Crystal	Symmetry	System	Functional	Remark	Result
cubic InTi<sub>3</sub>	Pm-3n, cubic	neutral titanium-on-indium antisite, 32-atom cell	DFT (PBEsol)	-	DOS within ~0.4 eV of E<sub>F</sub> 1.364 states/eV per atom
tetragonal AgSrO<sub>2</sub>	P4/mmm, tetragonal	-	DFT (PBEsol)	doubtful: it relaxed to a cell whose proportions differ from the given one's by over 8%	DOS within ~0.4 eV of E<sub>F</sub> 0.160 states/eV per atom; G<sub>VRH</sub> 52.34 GPa; VRH-averaged elastic modulus E 134.8 GPa; ν<sub>VRH</sub> 0.288; polycrystalline longitudinal sound velocity 5.197 km/s; S-wave velocity of the polycrystalline material 2.836 km/s
rhombohedral Y<sub>5</sub>C	R-3m, rhombohedral	nitrogen substitutional on carbon, 1 in 4	DFT (r2SCAN)	-	DOS within ~0.4 eV of E<sub>F</sub> 1.132 states/eV per atom
hexagonal Bi<sub>2</sub>TiZr<sub>6</sub>	P-62m, hexagonal	hafnium substitutional on zirconium (14-fold site), 5.56% Hf	HSEsol	-	DOS within ~0.4 eV of E<sub>F</sub> 0.547 states/eV per atom